ordered AgI0.75Cl0.25 (space group Pm-3m, #221) / DFT-r2SCAN / directionally averaged hole effective mass (harmonic mean): 0.415 mₑ
Cs2CdZn2O4 (space group C2/m, #12) / mTASK (remark: doubtful) / directionally averaged hole effective mass (harmonic mean): 2.091 mₑ
LaSi2NbO8 (space group I-4) / SCAN+rVV10 / directionally averaged hole effective mass (harmonic mean): 1.213 mₑ
K2Li2ZrSe4 (space group C222, #21) / DFT-PBEsol / directionally averaged hole effective mass (harmonic mean): 0.848 mₑ / G_Hill: 7.06 GPa / VRH Young's modulus: 18.59 GPa / highest Gamma-point phonon wavenumber of the calculated cell: 434.8 cm⁻¹ / Hill-averaged Poisson ratio: 0.317 / aggregate compressional wave velocity VP: 2.814 km/s
CdTiN2 (space group R-3m) / WC / directionally averaged hole effective mass (harmonic mean): 0.359 mₑ
Sc2GaAl2N5 (space group I-4m2, #119) / revTPSS / directionally averaged hole effective mass (harmonic mean): 1.285 mₑ
Na2SbO3F (space group I4mm, #107) / PBEsol+D3 / directionally averaged hole effective mass (harmonic mean): 1.384 mₑ / G_Hill: 33.87 GPa / VRH Young's modulus: 89.59 GPa / elastic stiffness c11: 162.1 GPa / elastic stiffness c12: 62.53 GPa
Cu2MnZrS4 (space group Fmm2, #42) / DFT-HSE06 / directionally averaged hole effective mass (harmonic mean): 1.449 mₑ / max. atomic spin moment ms: 4.443 Bohr magnetons